Computed values

* ordered Ga₀.₅Al₀.₅Sb (No. 115), substitutional Pt on the Ga site (Pt_Ga), an ordered alloy, in the growth that favours it most, with chemical potentials relative to the elements of -1.91 eV for Pt and -0.41 eV for Ga: r2SCAN+rVV10 with HSE06 band edges (remark: the defect may not keep this charge in a larger cell; not checked against measurements) formation energy with Fermi level at valence band top (charge -3) 6.11 eV
* defect complex of an oxygen vacancy and an added sulfur atom near the a-HfO₂/a-In₂O₃ heterointerface, 0.0 Å into the amorphous HfO2 from interface 1: HSE (remark: one site in one model; the defect moves or rebonds away from this site; its depth differs with its charge; this method missed its lab check) isotropic S-33 hyperfine coupling of the atom with the most spin (charge state +5) 138.7 MHz